Computed values

DFT (PBEsol) predicts that As substituting for O (site 1 of 4) in Sr3Sn2O7 in Cmcm (1 in 28) has a net spin magnetisation per cell of 1 Bohr magnetons and a highest spin moment of any atom of 0.408 Bohr magnetons. DFT (PBEsol) predicts that a titanium dopant on a vanadium site (Ti_{V}) in vanadium aluminium carbide MAX phase (1 in 16) has a substitution energy of -0.4 eV. hybrid DFT (HSE06) gives the (10-10) surface of BaAu6Ge in R-3m (9.8 Å film) (remark: doubtful: it includes the strain energy of another functional's geometry) a surface energy per unit area of 0.5 J/m^2. r2SCAN+rVV10 predicts that a sheet of WMoSeTe3 in Pmn21 (2 layers) (remark: doubtful) has an electron affinity χ of 4.3 eV. DFT (r2SCAN) predicts that a cadmium dopant on a magnesium site (CdMg) in MgPd4In3 in I4/mmm (1 in 4) has a substitution energy of 0.7 eV. DFT (r2SCAN) predicts that Ca2PF in Pmmn has a ΔEf of -2.4 eV/atom. DFT (r2SCAN) gives a gallium dopant on an aluminum site (GaAl) (next to 6 Al, 2 Nb, 2 Ti and 2 W) in TiNbWAl5 in P4/mmm (1 in 20) a unit cell dimension a of 3.916 Å, a unit cell dimension c of 8.226 Å, an average bond length at the dopant site (12 nearest neighbors) of 2.817 Å and a volume change per atom of -0.124 %. r2SCAN+SOC predicts that a neutral vacant zirconium site (VZr) (17-fold site) in Zr5Pb3P in P6_3/mcm (36-atom cell, from the pure elements) (remark: doubtful: it includes the strain energy of another functional's geometry) has a formation enthalpy of 2.6 eV. DFT (r2SCAN) gives a neutral vacant germanium site (VGe) (site 4 of 4) in ordered Sn0.2Ge0.8 in C2/m (30-atom cell) an electronic DOS in a window of about ±0.4 eV centered on the Fermi energy of 0.219 states/eV per atom. PET-OMAD-S (machine-learned potential) predicts that the (11-20) surface of CuS2 in R-3m (12.7 Å film) has a surface energy per unit area of 0.5 J/m^2. DFT (r2SCAN) predicts that a neutral vacant fluorine site (VF) in FrPbF3 in R3c (30-atom cell) has a net spin magnetisation per cell of 1.001 Bohr magnetons and a highest spin moment of any atom of 0.242 Bohr magnetons. BEEF-vdW predicts that a neutral vacant silicon site (VSi) in Ca2IrSi in R3m (28-atom cell) has an electronic DOS in a window of about ±0.4 eV centered on the Fermi energy of 0.702 states/eV per atom. N12 predicts that a germanium dopant on an arsenic site (GeAs) in BaTiAs2O8 in C2/m (1 in 8) (remark: doubtful: it includes the strain energy of another functional's geometry) has a substitution energy of 1.1 eV. hybrid DFT (HSE06) predicts that SnFBr in P2_1/m has a theoretical band-gap energy of 3.3 eV. AM05 predicts that TiNbAl6 in P4/mmm has an electronic DOS in a window of about ±0.4 eV centered on the Fermi energy of 0.583 states/eV per atom. DFT (r2SCAN) gives a neutral vacant germanium site (VGe) in RuCo3Ge3Si in R3 (32-atom cell) an average nearest-neighbor outward relaxation at the defect site of -0.049 Å and a largest host-atom relaxation distance of 0.177 Å.